Computed values

When a Cd substitutional on Si in α-quartz SiO2 (space group P3221) (net magnetization 4 μB (q = +2), 3 μB (q = +1), metastable geometry for q = +1) is calculated with DFT (r2SCAN) (remark: the same atoms are lower as another defect; the spin is unsure; one charge would lose its carrier to a band; such energies were too low in their lab check), the vertical emission energy for recombination of a conduction band electron with the defect in charge state +2 is 6.59 eV.
We ran HISS on a C interstitial in β-Si3N4 (net magnetization 1 μB (q = +3), 0 μB (q = +2), metastable geometry for q = +2) (remark: such values missed their lab check) and found that its vertical emission energy for recombination of a conduction band electron with the defect in charge state +3 is 3.82 eV and its vertical absorption energy for exciting a valence band electron to the defect at charge +3 is 2.80 eV.
When a Sn substitutional on Hf in monoclinic HfO2 (space group P21/c) (net spin moment: 0 μB for charge 0, 1 μB for charge -1) is calculated with HISS (remark: one charge is never the lowest (negative U); the host also self-traps holes; such values missed their lab check), the vertical emission energy for radiative capture of a hole by the defect in charge state -1 is 4.01 eV.
When an Au interstitial in α-Al2O3 (net magnetization 0 μB (q = +3), 1 μB (q = +2), metastable geometry for q = +2) is calculated with HISS (remark: the same atoms are lower as another defect; such values missed their lab check), the vertical emission energy for recombination of a conduction band electron with the defect in charge state +3 is 3.95 eV, the Franck-Condon photoionization energy for electron release from charge +2 is 8.09 eV, the vertical emission energy for radiative capture of a hole by the defect in charge state +2 is 1.36 eV and the vertical absorption energy for exciting a valence band electron to the defect at charge +3 is 5.49 eV.
When F on C's site in C (space group Fd-3m) (net spin 1 μB at charge 0 and 2 μB at charge -1) is calculated with HISS (remark: may be a broken-symmetry spin state; such values missed their lab check), the vertical emission energy for recombination of a conduction band electron with the defect in charge state 0 is 1.74 eV, the Franck-Condon photoionization energy for electron release from charge -1 is 1.93 eV, the vertical emission energy for radiative capture of a hole by the defect in charge state -1 is 4.09 eV and the vertical absorption energy for exciting a valence band electron to the defect at charge 0 is 4.28 eV.
When a Co substitutional on Zr in m-ZrO2 (net spin moment: 4 μB for charge -1, 3 μB for charge -2) is calculated with hybrid DFT (HSE06) (remark: the host also self-traps holes; such energies were too low in their lab check), the vertical emission energy for radiative capture of a hole by the defect in charge state -2 is 1.12 eV and the vertical absorption energy for exciting a valence band electron to the defect at charge -1 is 3.09 eV.
We ran DD-r2SCAN on a vacancy of Ga in CuAu-I ordered InGaAs2 (space group P-4m2) (net spin 0 μB at charge -1 and 1 μB at charge -2) (remark: the spin is unsure; may be a broken-symmetry spin state; such values missed their lab check) and found that its vertical emission energy for recombination of a conduction band electron with the defect in charge state -1 is 0.06 eV, its Franck-Condon photoionization energy for electron release from charge -2 is 0.37 eV, its vertical emission energy for radiative capture of a hole by the defect in charge state -2 is 0.28 eV and its vertical absorption energy for exciting a valence band electron to the defect at charge -1 is 0.59 eV.
We ran DFT (r2SCAN) on a Co substitutional on Hf in HfZrO4 (space group Pc) (net magnetization 2 μB (q = +1), 3 μB (q = 0), metastable geometry for q = 0) (remark: the same atoms are lower as another defect; a lower electronic state was found; such energies were too low in their lab check) and found that its vertical emission energy for recombination of a conduction band electron with the defect in charge state +1 is 2.83 eV.
When a Ca interstitial in diamond cubic Si (net spin moment: 1 μB for charge +1, 2 μB for charge 0) is calculated with DD-r2SCAN (remark: the spin is unsure; depends on the cell's size; such values missed their lab check), the vertical emission energy for recombination of a conduction band electron with the defect in charge state +1 is 0.07 eV, the Franck-Condon photoionization energy for electron release from charge 0 is 0.11 eV, the vertical emission energy for radiative capture of a hole by the defect in charge state 0 is 1.04 eV and the vertical absorption energy for exciting a valence band electron to the defect at charge +1 is 1.08 eV.
When interstitial Ga in β-Ga2O3 (space group C2/m) (net spin 1 μB at charge +2 and 0 μB at charge +1) is calculated with hybrid DFT (HSE06) (remark: one charge is never the lowest (negative U); the host also self-traps holes; such energies were too low in their lab check), the vertical emission energy for radiative capture of a hole by the defect in charge state +1 is 2.22 eV.
When the B–vacancy complex (B(Ga)–V(Ga)) in wurtzite GaN (net magnetization 1 μB (q = +2), 0 μB (q = +1), metastable geometry for q = +1) is calculated with DFT (r2SCAN) (remark: the same atoms are lower as another defect; the spin is unsure; may be a broken-symmetry spin state; one charge would lose its carrier to a band; such energies were too low in their lab check), the vertical emission energy for recombination of a conduction band electron with the defect in charge state +2 is 1.91 eV and the vertical absorption energy for exciting a valence band electron to the defect at charge +2 is 0.45 eV.
We ran HISS on a Cr substitutional on In in bixbyite In2O3 (space group Ia-3) (In site with 6 O ligands, mean bond length 2.19 Å, net spin moment 1 μB when the charge is +2 and 2 μB when it is +1) (remark: such values missed their lab check) and found that its vertical emission energy for recombination of a conduction band electron with the defect in charge state +2 is 1.44 eV.
When a Nb substitutional on Si in zinc-blende SiGe (chemically ordered alloy, total spin moment of 1 μ_B in the 0 charge state and 2 μ_B in the -1 charge state) is calculated with DD-r2SCAN (remark: such values missed their lab check), the vertical emission energy for recombination of a conduction band electron with the defect in charge state 0 is 0.67 eV, the Franck-Condon photoionization energy for electron release from charge -1 is 0.74 eV, the vertical emission energy for radiative capture of a hole by the defect in charge state -1 is 0.36 eV and the vertical absorption energy for exciting a valence band electron to the defect at charge 0 is 0.42 eV.
When a Hg substitutional on Al in wurtzite AlN (net spin moment: 2 μB for charge +1, 1 μB for charge 0) is calculated with DD-r2SCAN (remark: such values missed their lab check), the vertical emission energy for recombination of a conduction band electron with the defect in charge state +1 is 4.93 eV, the Franck-Condon photoionization energy for electron release from charge 0 is 6.14 eV, the vertical emission energy for radiative capture of a hole by the defect in charge state 0 is 0.50 eV and the vertical absorption energy for exciting a valence band electron to the defect at charge +1 is 1.72 eV.
When a Ta interstitial in 4H-SiC (net spin moment: 0 μB for charge +3, 1 μB for charge +2) is calculated with HISS (remark: such values missed their lab check), the vertical emission energy for recombination of a conduction band electron with the defect in charge state +3 is 1.79 eV, the Franck-Condon photoionization energy for electron release from charge +2 is 2.75 eV, the vertical emission energy for radiative capture of a hole by the defect in charge state +2 is 0.93 eV and the vertical absorption energy for exciting a valence band electron to the defect at charge +3 is 1.89 eV.
We ran hybrid DFT (HSE06) on the F–H complex (F(i)–H(i)) in InGaZnO4 (space group P2/m) (ordered cations, spin moment of 1 μB in the +1 charge state and 0 μB in the 0 charge state) (remark: the same atoms are lower as another defect; such energies were too low in their lab check) and found that its vertical emission energy for recombination of a conduction band electron with the defect in charge state +1 is 0.95 eV and its vertical absorption energy for exciting a valence band electron to the defect at charge +1 is 2.07 eV.
We ran HISS on a Mn substitutional on La in hexagonal La2O3 (space group P-3m1) (net spin moment: 1 μB for charge +3, 2 μB for charge +2) (remark: the spin is unsure; may be a broken-symmetry spin state; such values missed their lab check) and found that its vertical emission energy for recombination of a conduction band electron with the defect in charge state +3 is 3.61 eV.